Compound  Symmetry  System  Functional  Remark  Result
Ag2SbAlTe4  I-4  -  PBEsol+D3(BJ)  without LO-TO splitting  top zone-centre optical mode 313 cm^-1
ordered Sn0.25Si0.25Ge0.5  P3m1  uniaxially strained by +1.5% along [1-100]  r2SCAN  -  calculated electronic band gap 0.00 eV